Calculated properties

When monoclinic Cu₃AsSe₄ (space group Pc, No. 7) is calculated with HSE06 hybrid DFT (remark: doubtful: it includes the strain energy of another functional's geometry), the heat of formation is -0.12 eV atom⁻¹. As measured, Cu3AsSe4 (I-42m) has a formation enthalpy of -157.2 kJ/mol (298 K, EMF).

When Nb₆Co₇ mu phase is calculated with PET-OMat-S (machine-learned potential), the heat of formation is -0.17 eV atom⁻¹.

We ran rVV10 on triclinic C₂₀H₂₀AsF₆O₄S₁₂ (space group P-1, No. 2) (at 3 gigapascals) (remark: without LO-TO splitting) and found that its highest Γ-point phonon frequency is 3117 1/cm.

When orthorhombic Mo₄Al₃ (space group Fmmm, No. 69) is calculated with r2SCAN meta-GGA, the heat of formation is -0.13 eV atom⁻¹.